Computed values

r2SCAN gives orthorhombic La3Co2Pd18Si6 in #71 a crystal density of 9.32 g/cm^3, a decomposition energy (negative if stable) of 44 meV atom⁻¹, a cohesive energy per atom of 4.97 eV per atom and a DOS at EF of 0.31 per eV per atom.